DFT results

Task: estimate the r²SCAN result for an In atom (bonded to 5 O; 3.44 Å from the defect) at an O vacancy holding one H (charge +1; as H on metal; the missing O was bonded to 1 In, 1 Ga and 1 Zn; nearest metals Ga at 2.0 Å, Zn at 2.0 Å, In at 2.5 Å, Zn at 3.2 Å and In at 3.4 Å) in InGaZnO₄ with an amorphous structure (remark: such values missed their lab check, which had only other elements; a learned potential made the glass).
Answer: ¹¹⁵In C_Q 220 MHz and η (EFG) 0.45